Calculated properties

* Ge, H in an interstitial position adjacent to F in an interstitial position, at the measured lattice, charge 0, C3v symmetry, atom: the defect's F, with 1 Ge as neighbours: DFT (r2SCAN) (remark: the structure may be metastable in r2SCAN) on-site force constant along the stiffest axis (all other atoms fixed) 12.2 eV/Å², on-site force constant along the intermediate principal axis (all other atoms fixed) 4.04 eV/Å², lowest eigenvalue of the single-atom Hessian (all other atoms frozen) 4.01 eV/Å²
* a-HfO$_{2}$ with an OH site density of 6.7 sites/nm², reaction HfCl4 → HfCl3* + Cl* at a full inhibitor layer of aniline (bound by aniline + OH* → C6H6N* + H2O; 4.2 per nm²), 1.19 nm² slab cell, gas phase at 10 Pa: transition-state theory on rev-vdW-DF2//r²SCAN+rVV10 (remark: not checked against measurements; an unconfirmed saddle; one patch of a glass that a learned potential made; other bonds change too; the product can fall back, so it assumes a further step that takes 1 s; with estimated vibrations) log10(r$_{net}$ / s⁻¹) per site at 150 °C, competing reactions neglected -28.6, log10(r$_{net}$ / s⁻¹) per site at 250 °C, competing reactions neglected -25.8, log10(r$_{net}$ / s⁻¹) per site at 350 °C, competing reactions neglected -23.8
* a free-standing (100) film of 2 cation layers cut from polar orthorhombic (Pca21) ZrO2, polar axis c, bare: r²SCAN+rVV10 (remark: not checked against measurements; the film left that phase as it relaxed, and what it became depends on the search; the k-mesh can miss a band edge) average ionization potential of the two surfaces 7.64 eV, χ (mean of both faces) 3.46 eV, calculated bandgap energy (counting any surface states) 4.18 eV
* atomic H adsorbed on α-cristobalite SiO2(101) with 4.9 OCH3 per nm², coverage of 0.61 × 10¹⁴ cm⁻²: r²SCAN+rVV10 (remark: at best metastable, as a reacted form is lower in r2SCAN+rVV10) adsorbate charge state from Bader charge analysis (net charge, electron gain negative) 0.01 e, vacuum level shift upon adsorption 0.02 eV, modulus of the adsorbate's Hirshfeld-projected spin magnetic moment 0.83 μ_B
* reaction [Cu(C$_{2}$H$_{4}$NO$_{2}$)(H$_{2}$O)](aq) ⇌ [Cu(C$_{2}$H$_{4}$NO$_{2}$)(OH)]⁻(aq) + H⁺(aq), ligand, in any protonation state: glycinate: LC-ωPBE-D3(BJ)/SMD//B3LYP-D4 with no outer waters and a literature proton hydration energy (remark: the same calculation in ωB97M-V/SMD missed its lab check; the method's mean absolute error on like measurements is 4.1 log units) pK_a at 25 °C 12.2
* B-doped wurtzite AlN with B on 4.17% of cation sites, (0001) thin film, in-plane biaxial strain +3%, one Al$_{46}$B$_{2}$N$_{48}$ quasirandom supercell, homogeneous ferroelectric switching along the path through the planar h-BN-like configuration: DFT-PBEsol (remark: not checked against measurements) activation barrier for ferroelectric switching 206.1 meV per formula unit, energy of the polarization-reversed state with respect to the starting state, for a fixed dopant arrangement 0.0 meV per formula unit
* a-InGaZnO$_{4}$ cooled at a rate of 3 × 10¹² K/s, O atom (bonded to 2 In and 1 Ga; 2.49 Å from the defect) at an O vacancy holding two H (charge +2; as one H on metal and a hydroxyl; the missing O was bonded to 3 In and 1 Zn; nearest metals In at 2.1 Å, In at 2.1 Å, In at 2.6 Å, Zn at 2.7 Å and Ga at 3.2 Å): HSE06 on r²SCAN geometries (remark: such values missed their lab check; a learned potential made the glass) ¹⁷O QCC (C_Q) 5.91 MHz
* AlHF on the (111) surface of iridium: rev-vdW-DF2 (remark: this method missed its lab check; a bond is so stretched that an adsorbate may be little more than its pieces) E$_{form}$ (ref. Al(s), HF(g)) -3.92 eV